Simulation summary

We ran DFT-r2SCAN on cubic La12GeSi6 (space group Im-3, #204) and found that its V_zz at the La nucleus is 10.8 ×10²¹ V/m², its La quadrupolar asymmetry parameter η_Q is 0.28, its La quadrupolar coupling constant C_Q (absolute value) is 53.8 MHz, its La NQR frequency ν_NQR (highest line) is 11.4 MHz, its V_zz at the Ge nucleus is 0.00 ×10²¹ V/m² and its V_zz at the Si nucleus is -1.71 ×10²¹ V/m².
When orthorhombic ScTi (space group Pbcm, #57) is calculated with DFT-r2SCAN, the g(E_F) is 0.27 per eV per atom.